Crystal  Symmetry  Case  Functional  Remark  Result
Ti2SiC  P4/mmm  +1% uniaxial strain along [100]  DFT (PBEsol)  -  mean atomic volume 13.0 A^3/atom
AlPdCaGe  R3m, No. 160  -  r²SCAN+D3(BJ)-ATM  -  mean atomic volume 20.5 A^3/atom
NbMn  Pm-3m, No. 221  -  DFT (LDA)  without LO-TO splitting  ω_max(Γ) 235 cm⁻¹
MnV2  I4/mmm, No. 139  -0.5% biaxial strain in the (110) plane  HISS  -  lowest optical phonon frequency at Γ (imaginary shown as negative) 272.1 cm⁻¹
SnPdNi  I4/mmm, No. 139  -  vdW-DF3-opt1  -  mean density of states in a window of roughly ±0.2 eV centred on EF 0.686 states/eV per atom
LaPtZnAl2  I4mm  -  HSEsol+SOC  -  theoretical bandgap 0.00 eV
MoAs  P4/nmm, No. 129  on the lattice of MoSi  DFT (PBEsol)  -  resistivity ρ at 300 K 12.1 μΩ cm
AuRb4I3  Cmmm, No. 65  -  DFT (r2SCAN)  doubtful  mh* (harmonic average over directions) 3.769 m_e
AlGa2ScSb4  C2/m, No. 12  -  hybrid DFT (HSE06)  -  mean atomic volume 24.3 A^3/atom
AlGa4N2As3  R3m, No. 160  +0.5% biaxial strain in the (0001) plane  DFT (r2SCAN)  without LO-TO splitting  ω_max(Γ) 691 cm⁻¹
Na2BaSrP2  P-4m2  -  PET-OMAD-S (machine-learned potential)  -  mean atomic volume 30.1 A^3/atom
wurtsalt ZrZnN2  -  -  PBEsol on HSE06 bands + SOC  -  isotropically averaged electron mobility μe at 300 K 12.38 cm²/Vs; mobility of electrons within the basal plane at T = 300 K 17.70 cm²/Vs; electron mobility along the c axis at 300 K 1.748 cm²/Vs; μh (300 K, directional average) 109.4 cm²/Vs; hole mobility perpendicular to the c axis at 300 K 137.4 cm²/Vs; hole mobility μh along [001] at 300 K 53.37 cm²/Vs